Computed values

Compound; Case; Functional; Remark; Result
a-SiO2 slab with a surface OH concentration of 4.1 per nm²; "reaction O-H* + O-Al(NMe2)2* → (O)2Al(NMe2)* + HNMe2 (later ligand exchange; following O-H* + Al(NMe2)3 → O-Al(NMe2)2* + HNMe2; the grafted Al is bonded to one O and one OH of the surface), 1.45 nm² supercell"; r2SCAN+rVV10; one patch of a glass that a learned potential made; "H-N distance at the transition state (a bond that the reaction forms) 1.22 Å; Al-O distance at the transition state (a bond that the reaction forms) 2.67 Å; O-H distance at the transition state (a bond that the reaction breaks) 1.28 Å; Al-N distance at the transition state (a bond that the reaction breaks) 1.88 Å; lower bound on the transition state's imaginary frequency 369 cm-1"
(001) surface of monoclinic HfO2, hydroxylated with 7.6 bridging OH per nm²; reaction O-H* + SiH(NMe2)3 → O-SiH(NMe2)2* + HNMe2 (first ligand exchange), 1.06 nm² supercell; r2SCAN+rVV10; -; "H-N distance at the transition state (a bond that the reaction forms) 1.55 Å; Si-O distance at the transition state (a bond that the reaction forms) 2.21 Å; O-H distance at the transition state (a bond that the reaction breaks) 1.04 Å; Si-N distance at the transition state (a bond that the reaction breaks) 1.78 Å"
Ge(100)-(2×1), with one OH and one H on each dimer, and every OH on the same side of the row; reaction O-H* + Ta(NMe2)5 → O-Ta(NMe2)4* + HNMe2 (first ligand exchange), 1.28 nm² cell; r2SCAN+rVV10; -; "H-N distance at the transition state (a bond that the reaction forms) 1.49 Å; Ta-O distance at the transition state (a bond that the reaction forms) 2.31 Å; O-H distance at the transition state (a bond that the reaction breaks) 1.09 Å; Ta-N distance at the transition state (a bond that the reaction breaks) 2.18 Å; lower bound on the transition state's imaginary frequency 351 cm-1"
GaN(10-10) with every surface Ga capped by one NH2 and every surface N by one H; reaction N-H* + Ti(NMe2)4 → N-Ti(NMe2)3* + HNMe2 (first ligand exchange), 0.99 nm² supercell; r2SCAN+rVV10; -; "H-N distance at the transition state (a bond that the reaction forms) 1.27 Å; Ti-N distance at the transition state (a bond that the reaction forms) 2.24 Å; N-H distance at the transition state (a bond that the reaction breaks) 1.32 Å; Ti-N distance at the transition state (a bond that the reaction breaks) 2.16 Å; lower bound on the transition state's imaginary frequency 1173 cm-1"